Q: What does EAM (force field) give for PdCoNi4 in Pmmm, No. 47?
A: The average volume per atom is 11.7 A^3/atom.

Q: What does PBEsol give for Lu2BiO2 in I4/mmm (at 16 GPa)?
A: The DOS within ~0.2 eV of EF is 0.106 states/eV per atom.

Q: What does MACE-MPA-0 (machine-learned potential) give for Si2ZrGeO8 in I-42m?
A: The average volume per atom is 10.3 A^3/atom.

Q: What does r2SCAN+rVV10 give for Sr3TiGeO7 in I4mm (on the lattice of Sr3TiSnO7) (remark: doubtful)?
A: The hole eff. mass (directional harmonic avg.) is 1.667 m0.

Task: estimate the PBEsol result for Cu3In2Sb in Amm2, No. 38.
Answer: average volume per atom 18.0 A^3/atom

In experiments on TiSe2 (hexagonal, P-3m1), the density is 5.26 g/cm³.
Task: estimate the r2SCAN+rVV10 result for TiSe2 in R-3m, No. 166.
Answer: crystal density 5.082 g cm⁻³, mean NN distance 2.551 Å, a-axis length 3.543 Å, unit cell dimension c 37.12 Å and average distance from the Ti site to its 6 nearest neighbors 2.552 Å

Q: What does optPBE-vdW give for Pu2O2S in P-3m1, No. 164 ([0001] axis strained uniaxially by +1.6%) (remark: without LO-TO splitting)?
A: The highest Γ-point phonon frequency is 383 cm^-1.

Q: What does rSCAN give for bcc W?
A: The DOS within ~0.2 eV of EF is 0.444 states/eV per atom and the Fermi-surface average of vF is 8.234 10⁵ m/s.